Compound	Space group	Functional	Result
PtK2Cl4	P4/mmm	r²SCAN+rVV10	abs(CQ) for Cl 37.9 MHz; maximum chlorine nuclear quadrupole resonance (NQR) frequency 19.0 MHz
LaRuZn2	Pnma	r2SCAN	abs(CQ) for Ru 191 MHz; maximum ruthenium nuclear quadrupole resonance (NQR) frequency 56.4 MHz; electric field gradient (EFG) Vzz at zinc nuclei 8.40 ×10²¹ V/m²; EFG asymmetry (Zn) 0.52; abs(CQ) for Zn 24.8 MHz; maximum zinc nuclear quadrupole resonance (NQR) frequency 7.10 MHz
HfPt2Cu	I4/mmm	r2SCAN	abs(CQ) for Cu 20.8 MHz; maximum copper nuclear quadrupole resonance (NQR) frequency 10.4 MHz
Mg3Pd3Al	R-3m	r2SCAN	abs(CQ) for Pd 135 MHz; maximum palladium nuclear quadrupole resonance (NQR) frequency 40.3 MHz; electric field gradient (EFG) Vzz at aluminum nuclei 2.21 ×10²¹ V/m²; EFG asymmetry (Al) 0.00; abs(CQ) for Al 7.83 MHz; maximum aluminum nuclear quadrupole resonance (NQR) frequency 2.35 MHz
GaZnMg3	C2/m	r2SCAN	abs(CQ) for Ga 12.0 MHz; maximum gallium nuclear quadrupole resonance (NQR) frequency 6.41 MHz
EuGe	Cmcm	r2SCAN	abs(CQ) for Ge 51.8 MHz; maximum germanium nuclear quadrupole resonance (NQR) frequency 8.36 MHz
ZnCo3Sc4	P4/mmm	r2SCAN	abs(CQ) for Zn 0.139 MHz; maximum zinc nuclear quadrupole resonance (NQR) frequency 0.042 MHz
zircon-type LuVO4	I41/amd	r2SCAN	abs(CQ) for V 4.59 MHz; maximum vanadium nuclear quadrupole resonance (NQR) frequency 0.984 MHz; electric field gradient (EFG) Vzz at oxygen nuclei 2.00 ×10²¹ V/m²; EFG asymmetry (O) 0.93; abs(CQ) for O 1.24 MHz; maximum oxygen nuclear quadrupole resonance (NQR) frequency 0.331 MHz